First-principles data

According to r2SCAN on HSE06 geometries, Ca on Hf's site next to W on Hf's site in monoclinic HfO2 [P21/c] (charge -2, spin 1, about C1 symmetry, nucleus: Hf with 7 O at 2.04 to 2.24 Å, 3.4 Å from the atom with the most spin) has an atomic spin population (Voronoi partitioning) of 0.008 electrons.